DFT results

When CuF12NiRh2 (P-1) is calculated with r²SCAN (remark: doubtful: it includes the strain energy of another functional's geometry), the energy of formation is -1.84 eV/atom.

When CdZnSe2 (Cm) (-2.4% biaxial strain in the (001) plane) is calculated with Stillinger-Weber (force field), the energy relative to the unstrained cell is 10.51 meV/atom and the mean in-plane stress, positive in tension is -2.796 GPa.

When Ba2O6TiZr (P4/mmm) (at 8 GPa) is calculated with GGA-PBEsol, the mean electron mass is 0.64 m_e.

We ran GGA-PBEsol on N6Nb2Ti3Zr (P4/mmm) and found that its density of states within about 0.4 eV of the Fermi level is 0.429 states/eV per atom.

When SrGa2As2 (P21/c) is calculated with GGA-PBE, the computed band gap is 1.01 eV.

When a nanosheet of molybdenum diselenide is calculated with GGA-PBE, the lattice constant a is 3.317 Å, the mean distance to the nearest neighbour is 2.541 Å, the height between the outermost atoms is 3.339 Å, the shortest distance from Se to its first shell of neighbours is 2.541 Å and the longest distance from Se to its first shell of neighbours is 2.541 Å.

When MnGe3SSe3 (R3m) is calculated with GGA-PBEsol, the net moment is 0.62 μB/atom.

When LiBiO2 (R-3m) is calculated with SevenNet-0 (machine-learned potential) (remark: without LO-TO splitting), the top optical phonon is 409 cm-1.

When CaFeLaO6Ti (F-43m) is calculated with GGA-PBEsol, the density of states within about 0.2 eV of the Fermi level is 0.376 states/eV per atom, the spin polarisation near the Fermi level is -100 % and the largest spin moment on one atom is 0.930 μB.

When Pb2SnHfO6 (R3m) (-1.5% uniaxial strain along [11-20]) is calculated with GGA-PBEsol, the mean electron mass is 0.35 m_e.

We ran SCAN on SrSnO3 (P4/mbm) (remark: doubtful: it includes the strain energy of another functional's geometry) and found that its energy of formation is -2.50 eV/atom.

We ran GGA-PBEsol on PdSi4Ti3 (Pm) and found that its density of states within about 0.2 eV of the Fermi level is 0.691 states/eV per atom.

When BIn2P2Sb (I4mm) is calculated with LDA, the energy of formation is 0.52 eV/atom.

We ran SevenNet-0 (machine-learned potential) on a nanosheet of cobalt chloride (+1.5% uniaxial strain along a shortest lattice vector) and found that its lowest optical phonon at the zone centre (negative if imaginary) is 138.2 cm⁻¹.

We ran rev-vdW-DF2 on AuFeOS (R3m) (+2.4% biaxial strain in the (0001) plane, other dimensions held) and found that its computed band gap is 0.00 eV.

We ran PW91 on a nanosheet of S3Sb4SeTe2 (+2% uniaxial strain along a shortest lattice vector) (remark: doubtful) and found that its electron affinity is 4.68 eV.